Computed values

r2SCAN+rVV10 run on α-quartz SiO2(0001) with 9.7 Q2 silanols (OH groups) per nm², etch step (*O)2Si(OH)2 + HCl(g) + H2O(g) → (*O)2SiCl(OH) + H2O(g) + H2O(g) (HCl replacing OH, with H2O as the proton's relay), 1.44 nm² cell (remark: the saddle covers only a later part of the step) finished: ZPE correction to the activation energy from the adsorbed state = 0.02 eV, ΔZPE of the transition state relative to the separated reactants = 0.24 eV